Crystal, Case, Functional, Remark, Result
"free-standing ZrO2 slab (parent phase: monoclinic P21/c, orientation: (001), cation layers: 6)", with 1 × (O replaced by NH) on each face per 27 Å² cell, r²SCAN+rVV10, not checked against measurements, "surface energy (mean of both faces, relative to the crystal and free NH3 and H2O at 0 K) 2.50 J/m2; energy relative to the bulk monoclinic (P21/c) phase and free NH3 and H2O at 0 K 697.1 meV per cation; energy change from the bare film (per O replaced by NH, taking up NH3 and giving off H2O, negative if favorable) 1.124 eV"
"free-standing Hf0.5Zr0.5O2 slab (parent phase: monoclinic P21/c, orientation: (111), cation layers: 5)", "Hf and Zr in alternate planes, with 5 H2O taken up on each face per 49 Å² cell", r²SCAN+rVV10, this method missed its lab check, "surface energy (mean of both faces, relative to the crystal and free H2O at 0 K) -0.44 J/m2; energy change from the bare film (per H2O taken up, negative if favorable) -1.274 eV"
"free-standing HfO2 slab (parent phase: tetragonal P42/nmc, orientation: (110), cation layers: 4)", "indexed on a 3.6 × 3.6 × 5.2 Å cell, in-plane lattice relaxed, with areas as cut, bare, held to its symmetry", PBEsol on r²SCAN+rVV10 geometries, not checked against measurements; keeps its phase only while its symmetry is held, surface energy (mean of both faces) 2.06 J/m2; energy relative to the bulk monoclinic (P21/c) phase 971.2 meV per cation; magnitude of the difference between its faces' vacuum levels 0.00 eV
self-supporting (112)-cut sheet of tetragonal anatase (I41/amd) TiO2 made up of 6 layers of cations, with 1 × (3 O replaced by 2 N) on each face per 29 Å² cell, LDA on r²SCAN+rVV10 geometries, not checked against measurements, "surface energy (mean of both faces, relative to the crystal and free NH3 and H2O at 0 K) 3.87 J/m2; energy change from the bare film (per 3 O replaced by 2 N, taking up NH3 and giving off H2O, negative if favorable) 5.053 eV; magnitude of the difference between its faces' vacuum levels 0.00 eV"
isolated AlN(11-20) slab of 3 cation planes built from the P6_3mc wurtzite phase, bare, r²SCAN on r²SCAN+rVV10 geometries, not checked against measurements, surface energy (mean of both faces) 2.63 J/m2; energy relative to the bulk wurtzite (P63mc) phase 1461.0 meV per cation; magnitude of the difference between its faces' vacuum levels 0.00 eV